orthorhombic osmium diboride was studied in MS2, where its elastic constant C33 equals 816 GPa, its elastic constant C44 equals 212 GPa and its elastic constant C66 equals 207 GPa. Within optB86b-vdW, L12 Al3Li is found to have an elastic constant C33 of 134 GPa, an elastic constant C44 of 38.5 GPa and an elastic constant C66 of 38.5 GPa. CsCl-type ruthenium monoaluminide was studied in rVV10, where its elastic constant C33 equals 309 GPa, its elastic constant C44 equals 121 GPa and its elastic constant C66 equals 121 GPa. As measured, PbS (Fm-3m) has a C44 of 24.8 GPa (cubic). galena (PbS) in Fm-3m was studied in vdW-DF3-opt2, where its elastic constant C33 equals 143 GPa, its elastic constant C44 equals 19.2 GPa and its elastic constant C66 equals 19.2 GPa.